compound & symmetry & theory & remark & maximum zone-center phonon frequency (no LO-TO splitting) [1/cm] \\
\hline
AlGaCO & R3m & PBE & without LO-TO splitting & 685 \\
HfZr$_{2}$TiO$_{8}$ & I$\bar{4}$2m & r2SCAN & without LO-TO splitting & 751 \\